DFT results

Compound; Space group; Case; Functional; Remark; Result
CH3C(C)C(CH)CH3 on the (0001) surface of ruthenium; -; -; rev-vdW-DF2; this method missed its lab check; energy of formation from CH4(g) and H2(g) 3.81 eV
MgO; Fm-3m; Sn on Mg's site, in its lowest form at each charge; DD-r2SCAN; not checked against measurements; triply degenerate eigenvalue of the elastic dipole tensor (q = 0, > 0 for dilatation of the crystal) 19.4 eV
4H-SiC; P63mc; Nb on Si's site, on the 2a site with 4 C neighbours at a mean 1.88 Å; r2SCAN meta-GGA; -; "r_min(Nb–C), charge state q = 0 2.04 Å; niobium displacement from the lattice site in the 0 charge state 0.15 Å; r_min(Nb–C), charge state q = -1 2.09 Å; niobium displacement from the lattice site in the -1 charge state 0.27 Å"
porous OSG low-k dielectric (SiCOH) with Si:CH3 = 3:2 (represented by Si27C18O45H54); -; one HCl molecule, lowest-energy interstitial site of one cell, centre 2.74 Å from the nearest pristine host atom, shortest contact with the host H···O 1.79 Å; r2SCAN+rVV10; "not checked against measurements; the glass is a bond-switching model"; "dissolution energy (referenced to the free gas, negative if favorable) -0.43 eV; solution-energy zero-point correction ΔE_ZPE 0.05 eV"
amorphous TiO2 film surface with an areal OH density of 4.1/nm²; -; "H2O adsorbed on a full inhibitor layer of acetic acid (bound by AcOH + OH* → C2H3O2* + H2O; 4.1 per nm²), 1.46 nm² supercell, gas pressure 10 Pa"; transition-state theory on rev-vdW-DF2//r2SCAN+rVV10; "r2SCAN+rVV10 missed its lab check on layers' densities and losses; includes a rearrangement of the surface; one patch of a glass that a learned potential made"; log10 θ_mol,eq (fractional, non-reactive) at 250 °C -6.7
O-site vacancy in amorphous quaternary In–Ga–Zn–O, In:Ga:Zn = 10:1:1; -; model 7 (177 atoms/cell); HSE06 (relaxed in HSE06); "a learned potential made the glass; not checked against measurements; the highest saddle's energy is only estimated; corrected for the glass's own relaxation"; long-range E_m from the lowest-energy site in the +2 charge state 1.14 eV
amorphous SiO2 with 4.1 OH per nm²; -; cell's unreacted O-H bonds (2, held in place) around the step O-H* + O-Hf(C5H5)(NMe2)2* → (O)2Hf(C5H5)(NMe2)* + HNMe2 (earlier: HfCp(NMe2)3 binds at O-H and loses NMe2 as HNMe2), 1.5 nm² cell; PBEsol Born charges; "not checked against measurements; one small patch, and a learned potential made the glass; rough, from few k-points"; integrated molar absorption coefficient summed over their IR stretching bands (before the step, field normal to the surface) 16 km/mol
Si–F bond breaking by HF-assisted water attack on the Si(OSiH3)2(OH)–F cluster model of fluorinated SiO2 in aqueous media; -; 3 additional explicit water molecules, 1 M etchant, associative pathway, not the lowest path found; ωB97M-V/SMD//B3LYP-D4; this method missed its lab check; largest free energy barrier at 25 °C measured from the reactants or any preceding minimum 81.8 kJ mol⁻¹
Te-doped brookite TiO2 (4 Te on Ti sites per 8 f.u.); -; a single unstressed quasi-random cell; HSE06 on r2SCAN+rVV10 geometries; "the same calculation in r2SCAN+rVV10 missed its lab check; functionals give different forms of the rutile cell; these methods wrongly put other TiO2 phases below rutile; the brookite cell's phonons weren't tested"; ΔE vs. rutile -201.5 meV per formula unit
gas-phase dissociative ionization e⁻ + Si(OH)(OtBu) → Si(OH)⁺ + OtBu + 2 e⁻; -; -; PBE0-D3(BJ)//ωB97X-D3(BJ); not checked against measurements; thermochemical onset at 0 K 11.41 eV
an isolated pair of neutral As and Ba atoms; -; lowest electronic state found; scalar-relativistic r2SCAN; -; "energy spacing of the two most stable electronic configurations identified at an interatomic distance of 1.3 Å 0.06 eV; energy spacing of the two most stable electronic configurations identified at an interatomic distance of 1.4 Å 0.28 eV; energy spacing of the two most stable electronic configurations identified at an interatomic distance of 1.5 Å 0.58 eV; energy spacing of the two most stable electronic configurations identified at an interatomic distance of 1.6 Å 0.82 eV; energy spacing of the two most stable electronic configurations identified at an interatomic distance of 2.4 Å 0.67 eV"
a-In–Ga–Zn–O with cation ratio In:Ga:Zn = 2:1:1; -; O atom (neighbours In at 2.08 Å (which has 6 O), In at 2.16 Å (5 O), In at 2.26 Å (5 O), In at 2.26 Å (6 O)), quenched sample no. 3, free of defects, convolved with a 1 eV broadening function, energies calibrated on the observed peak of ZnO; r2SCAN with half a core hole; "such values missed their lab check; a learned potential made the glass"; "rising-edge energy at 0.25 Mb in the O K-edge absorption spectrum 531.23 eV; O K-edge XAS intensity-weighted average energy (IWAE, 528–548 eV) 538.38 eV; E_peak (O K-edge XAS, peak 1 of 3) 533.0 eV; energy of the 2nd of 3 maxima in the oxygen K-edge X-ray absorption spectrum 538.4 eV; E_peak (O K-edge absorption, peak 3 of 3) 541.5 eV"